First-principles data

1. GaIn3Y4Se2 in No. 6, ε_[010] = +2.4%, uniaxial: PBEsol (remark: without LO-TO splitting) top zone-centre optical mode 226 cm⁻¹
2. Cu2Au2La in No. 139: PET-OMat-S (machine-learned potential) average volume per atom 20.1 Å³/atom